Simulation summary

orthorhombic cadmium selenide (Pmmn, #59), As$_\text{Se}$ (site 1 of 2), 1 of 12 replaced; HSE06 (remark: doubtful: it includes the strain energy of another functional's geometry); substitutional energy: 2.38 eV
Ti2MoGe6 (C222), Ta substituting for Ti, 1 in 8; r2SCAN+SOC (remark: doubtful: it includes the strain energy of another functional's geometry); substitutional energy: 0.67 eV
monoclinic In$_{4}$Ga$_{4}$SSe$_{7}$ (Cm, #8), Cd$_\text{Ga}$ (site 1 of 4), 1 of 8 replaced; r²SCAN (remark: doubtful: it includes the strain energy of another functional's geometry); substitutional energy: 0.84 eV
MoP (P3m1), In substituting for Mo, 1 in 18; MACE-MPA-0 (machine-learned potential); substitutional energy: 3.65 eV
rhombohedral Zr$_{2}$TiMoC$_{4}$ (R3m, #160), Ge$_\text{C}$ (next to 3 Mo and 3 Zr), 1 of 16 replaced; PET-OMAD-S (machine-learned potential) (remark: doubtful: the cell, or its vacuum, may be too small for this result); substitutional energy: 1.86 eV
Hf6Zr2N (Fm-3m), W substituting for Hf, 1 in 24; vdW-DF3-opt1 (remark: doubtful: it includes the strain energy of another functional's geometry); substitutional energy: 1.11 eV
ScBi3Sb2Te9 (P3m1), Pb substituting for Bi (site 3 of 3), 1 in 9; HSE06+D3(BJ) (remark: doubtful: it includes the strain energy of another functional's geometry); substitutional energy: -0.12 eV
monoclinic CrPd$_{3}$Au$_{2}$ (C2/m, #12), W$_\text{Cr}$, 1 of 6 replaced; PBEsol (remark: not the ground state; doubtful); substitutional energy: -0.21 eV
wurtzite-kesterite copper zinc silicon sulfide, Ag$_\text{Cu}$ (site 2 of 2), 1 of 8 replaced; PET-MAD-S 1.6+D3(BJ) (machine-learned potential); substitutional energy: 0.51 eV
tetragonal TiCu$_{2}$Sb (P4/mmm, #123), As$_\text{Sb}$, 1 of 8 replaced; r2SCAN+D3(BJ); substitutional energy: -0.43 eV
hexagonal NbFeB$_{4}$ (P6/mmm, #191), Ru$_\text{Fe}$, 1 of 4 replaced; AM05; substitutional energy: 1.05 eV
hexagonal Hf$_{2}$GeSb (P6$_{3}$/mmc, #194), Ga$_\text{Ge}$, 1 of 8 replaced; HSE06 (remark: doubtful); substitutional energy: 0.97 eV
tetragonal Ti$_{2}$MnIn (P4/mmm, #123), Tl$_\text{In}$, 1 of 8 replaced; HSE06 (remark: doubtful: it includes the strain energy of another functional's geometry); substitutional energy: 0.68 eV
tiemannite (mercury selenide), Cr$_\text{Hg}$, 1 of 16 replaced; PBEsol; substitutional energy: 0.67 eV
A15 trimolybdenum silicide (Pm$\bar{3}$n, #223), Ti$_\text{Si}$, 1 of 8 replaced; r²SCAN; substitutional energy: 1.20 eV
Ti3AlC (C2/m), Au substituting for Ti, 1 in 21; PBEsol; substitutional energy: 2.06 eV
monoclinic Pt$_{3}$Ni$_{2}$CuAl$_{6}$ (P2/m, #10), Fe$_\text{Ni}$, 1 of 4 replaced; HSE06 (remark: doubtful); substitutional energy: 0.96 eV
trigonal HfZrBiSb (P$\bar{3}$m1, #164), Ge$_\text{Sb}$ (next to 6 Zr), 1 of 8 replaced; PET-OMAD-S (machine-learned potential); substitutional energy: -0.81 eV
D03 triiron silicide, Na$_\text{Fe}$ (next to 4 Fe and 4 Si), 1 of 24 replaced; r²SCAN; substitutional energy: 2.75 eV
ordered inverse spinel magnesium orthotitanate, Mn$_\text{Ti}$, 1 of 4 replaced; SOGGA; substitutional energy: 4.09 eV
cubic MgScRhZn (F$\bar{4}$3m, #216), Pt$_\text{Rh}$, 1 of 8 replaced; LDA (remark: doubtful: it includes the strain energy of another functional's geometry); substitutional energy: -0.90 eV
trigonal HfCo$_{2}$NiSi$_{5}$ (P3m1, #156), Ga$_\text{Si}$ (site 5 of 5), 1 of 20 replaced; r2SCAN+rVV10; substitutional energy: 0.27 eV
Ge2SbS3 (P-1), Te substituting for Sb, 1 in 6; r2SCAN+rVV10; substitutional energy: 0.57 eV
tetragonal Ca$_{3}$Mg$_{2}$Ag (P4/mmm, #123), Zn$_\text{Mg}$, 1 of 8 replaced; PET-OMat-S (machine-learned potential); substitutional energy: -0.22 eV
pyrite-type ruthenium(IV) oxide, Y$_\text{Ru}$, 1 of 8 replaced; r²SCAN; substitutional energy: -5.28 eV
L10 NiPt, Ti$_\text{Pt}$, 1 of 16 replaced; PET-OMat-S (machine-learned potential); substitutional energy: -2.14 eV
triclinic CrRh$_{2}$Se$_{4}$ (P$\bar{1}$, #2), Ir$_\text{Rh}$, 1 of 8 replaced; MS-B86bl (remark: doubtful: it includes the strain energy of another functional's geometry); substitutional energy: 0.80 eV
cubic Ta$_{2}$CrRu (Fm$\bar{3}$m, #225), Au$_\text{Ru}$, 1 of 8 replaced; r²SCAN; substitutional energy: 2.32 eV
ordered ReS0.5Se1.5 (No. 2), point defect Br_Se (site 2 of 3), on 1 of 18 sublattice sites; rVV10; substitutional energy: 0.61 eV
antiperovskite Co$_{3}$CuN, C$_\text{N}$, 1 of 8 replaced; r²SCAN; substitutional energy: 0.67 eV
SrAg2GeS4 (I222), Na substituting for Ag, 1 in 8; WC (remark: doubtful: it includes the strain energy of another functional's geometry); substitutional energy: -1.72 eV
tetragonal HfTiGe (P4/nmm, #129), Nb$_\text{Hf}$, 1 of 8 replaced; HSE06; substitutional energy: 0.51 eV